Simulation summary

crystal & symmetry & system & theory & remark & result \\
\hline
Ca2Ag3AlSn4 & P-4m2 & neutral Ag vacancy (5-fold site), 30-atom cell & DFT-HSE06 & - & density of states within about 0.4 eV of the Fermi level 0.226 states/eV per atom \\
hexagonal Ag$_{15}$Pd & P$\bar{6}$m2, no. 187 & - & rMS-RPBEl & - & density of states within about 0.4 eV of the Fermi level 0.312 states/eV per atom \\
monoclinic Au$_{5}$Ba$_{4}$Ge$_{3}$ & Cm, no. 8 & neutral vacant Au site (Vac$_{Au}$) (next to 3 Ge), supercell of 36 atoms & r2SCAN+SOC & - & density of states within about 0.4 eV of the Fermi level 0.397 states/eV per atom \\
orthorhombic PtRhWV & Pmmm, no. 47 & Cu dopant on a Pt site (Cu$_{Pt}$), sublattice concentration 1/8 & DFT-HSE06 & - & density of states within about 0.4 eV of the Fermi level 0.435 states/eV per atom \\
tetragonal TiHf$_{2}$Mg$_{2}$ & I4/mmm, no. 139 & neutral vacant Hf site (Vac$_{Hf}$), supercell of 25 atoms & r2SCAN+SOC & - & density of states within about 0.4 eV of the Fermi level 0.744 states/eV per atom \\
orthorhombic Ru$_{3}$Zr$_{2}$HfGe$_{2}$Si & Amm2, no. 38 & - & DFT-HSE06 & - & density of states within about 0.4 eV of the Fermi level 0.324 states/eV per atom \\
cubic In$_{2}$Au & Fm$\bar{3}$m, no. 225 & Ni dopant on an In site (Ni$_{In}$), sublattice concentration 1/16 & HSE12s & - & density of states within about 0.4 eV of the Fermi level 0.340 states/eV per atom \\
B2 InPd & - & Ti dopant on an In site (Ti$_{In}$), Ti doping level: 6.25% & DFT-PBEsol & - & density of states within about 0.4 eV of the Fermi level 0.456 states/eV per atom \\
cubic Cr$_{2}$Ti & Fd$\bar{3}$m, no. 227 & Na dopant on a Cr site (Na$_{Cr}$), sublattice concentration 1/16 & r2SCAN+rVV10 & - & density of states within about 0.4 eV of the Fermi level 0.872 states/eV per atom \\
tetragonal AlAg$_{12}$Mg$_{3}$ & P4/mmm, no. 123 & neutral Al self-interstitial (Al$_{i}$), supercell of 32 atoms & DFT-r2SCAN & doubtful & density of states within about 0.4 eV of the Fermi level 0.303 states/eV per atom \\
trigonal ordered HfSe$_{1.4}$Te$_{0.6}$ & P3m1, no. 156 & Nb dopant on a Hf site (Nb$_{Hf}$) (site 5 of 5), sublattice concentration 1/15 & BEEF-vdW & - & density of states within about 0.4 eV of the Fermi level 0.293 states/eV per atom \\
AmP & Fm-3m & - & DFT (LDA) & - & density of states within about 0.4 eV of the Fermi level 2.027 states/eV per atom; spin polarisation near the Fermi level 95.39 %; largest spin moment on one atom 5.671 μB \\